RuAl (space group #221), suspended (110)-oriented film, 2.95 nm in thickness,, 14 atomic planes, ordered array of 7.9 N adatoms per nm² on the upper surface, at 300 K, current flow in the [001] direction, resolved by projecting onto atom-centered spheres by r²SCAN (remark: magnetic here, unlike the bulk, perhaps spuriously; functionals differ widely on its moments) => fraction of the ballistic conductance carried by surface states (more than 75% of their weight within 5 Å of the surface) 3 %
NiAl (space group Pm-3m), free-standing 3.04 nm thick (110) film, 15 atomic layers, with 8.6 O atoms/nm² adsorbed in an ordered layer on the top face, 300 K, current along [001], by projection on atomic spheres by r²SCAN => fraction of the ballistic conductance carried by surface states (more than 75% of their weight within 5 Å of the surface) 4 %